Simulation summary

formula & symmetry & case & theory & result \\
\hline
ilmenite-type MgGeO3 & R-3 & (0001) surface & r2SCAN meta-GGA & surface energy 1.14 J/m² \\
LiCdBO3 & P-1 & - & HSE06 hybrid DFT & calculated least direct gap 4.26 eV \\
Sc$_{3}$Ge$_{2}$S & Immm, no. 71 & - & r2SCAN meta-GGA & magnetic moment 0.00 μB per atom \\
α-copper iodate & - & - & r²SCAN+U+rVV10 & volume 14.1 Å³ per atom \\